Simulation summary

SrAl$_2$ZrO$_6$ [No. 121] | SevenNet-l3i5 (machine-learned potential) (remark: without LO-TO splitting) | top zone-centre optical mode 720 cm^-1
Fe$_9$CoPd$_2$ [No. 123] | DFT (PBEsol) | formation energy from the elements 0.06 eV atom⁻¹